orthorhombic yttrium tin telluride Y3SnTe2 [Immm] / PBEsol / energy of formation -1.26 eV per atom
tetragonal barium aluminum sulfide BaAl2S4 [P4/nbm] / LDA (remark: doubtful: it includes the strain energy of another functional's geometry) / energy of formation -1.59 eV per atom
tetragonal Rh-Ni compound RhNi4 [I4/m] / PET-OMat-S (machine-learned potential) / energy of formation 0.01 eV per atom
tetragonal lead magnesium sulfide Pb4MgS5 [I4] / r2SCAN / energy of formation -0.84 eV per atom
monoclinic palladium platinum boride Pd2PtB2 [C2] / PBEsol / energy of formation -0.22 eV per atom
Pt8PdAl2 [C2/m] / TM (remark: doubtful: it includes the strain energy of another functional's geometry) / energy of formation -0.45 eV per atom
orthorhombic Zr-Nb-Fe-Zn compound Zr5NbFe3Zn3 [Cmm2] / r2SCAN / energy of formation -0.15 eV per atom
orthorhombic Ir-Ag-Zn compound IrAg2Zn8 [Immm] / PET-MAD-S 1.6 (machine-learned potential) / energy of formation -0.11 eV per atom
monoclinic Sr4SbBr5 [C2/m] / r²SCAN+D3(BJ)-ATM+SOC (remark: doubtful: it includes the strain energy of another functional's geometry) / energy of formation -2.27 eV per atom
Ti3VRh4 [I4/mmm] / r2SCAN / energy of formation -0.71 eV per atom
hexagonal silver telluride Ag3Te [P63/mmc] / OFR2 (remark: doubtful: it includes the strain energy of another functional's geometry) / energy of formation 0.04 eV per atom
orthorhombic cesium lithium antimonide CsLi2Sb [Pmmn] / r²SCAN+SOC (remark: doubtful: it includes the strain energy of another functional's geometry) / energy of formation -0.71 eV per atom
Z-phase TaCrN / HSE06 (remark: doubtful: it includes the strain energy of another functional's geometry) / energy of formation -0.56 eV per atom
tetragonal Mg-Pt-In compound MgPtIn [I4mm] / r2SCAN / energy of formation -0.59 eV per atom
ScPt5Zn4 [P4/mmm] / PBEsol / energy of formation -0.69 eV per atom
hexagonal Ca3Ag3PSb2 [P-62m] / PBEsol / energy of formation -0.72 eV per atom